DFT results

Tl6WO12 in No. 148, using the Sc6WO12 cell parameters; DFT (r2SCAN) (remark: doubtful); relative permittivity εr (electronic contribution, averaged over directions): 5.927; n∞ (orientational average): 2.434
In2LuAlSe4S2 in No. 1; DFT (r2SCAN); relative permittivity εr (electronic contribution, averaged over directions): 8.274; n∞ (orientational average): 2.876
Ag2LiRhH6 in No. 225; DFT-PBEsol; relative permittivity εr (electronic contribution, averaged over directions): 7.470; n∞ (orientational average): 2.733; birefringence (ne − no): 0.000
BaSiCl4F2 in No. 139; DFT (r2SCAN); relative permittivity εr (electronic contribution, averaged over directions): 2.285; n∞ (orientational average): 1.512; birefringence (ne − no): -0.148